{"formula": "gas-phase reaction TaF4I → TaF3I + F", "xc": "PBE0-D3(BJ)", "d(Ta-F) to the leaving ligand in the reactant [Å]": 1.871, "summed Wiberg-Mayer bond order to the departing ligand": 0.81, "relaxed bond force constant k_relaxed for the bond that dissociates [N/m]": 446, "q_Bader(LG), reactant (LG = leaving group) [e]": -0.67, "electronic bond dissociation energy without fragment relaxation [kJ mol⁻¹]": 625}